First-principles data

HSE06 predicts that Pt substituting for Fe in NbFeNiGa [I-4m2] (1 in 8) has an average DOS within approximately ±0.4 eV of the Fermi level of 0.373 states/eV per atom.
HSE06 gives the (100) surface of ScCuSSe [C2/m] (6.2 Å film) an electron affinity of 3.49 eV.
PBEsol predicts that Ba2YO3F [P4/nmm, #129] has a formation energy per atom of -3.26 eV per atom.
HSE06 predicts that the (001) surface of CoCu2 [P2/m] (12.3 Å film) has a theoretical energy band gap of 0.00 eV.
r²SCAN predicts that La2AuGe (110) [P4/mmm, #123] (10.3 Å film) (remark: doubtful) has an average DOS within approximately ±0.2 eV of the Fermi level of 0.634 states/eV per atom.
r2SCAN+D3(BJ) predicts that Sr2Cu (101) [I4/mmm, #139] (11.0 Å film) has an average DOS within approximately ±0.2 eV of the Fermi level of 0.797 states/eV per atom.
LDA gives Ag substituting for Au (next to 9 Au and 3 Cu) in Au5Cu [P-62m] (1 in 30) an average DOS within approximately ±0.4 eV of the Fermi level of 0.285 states/eV per atom.
PET-OMat-S (machine-learned potential) gives MnHfSb2 [P-3m1, #164] a compression modulus of 78 GPa.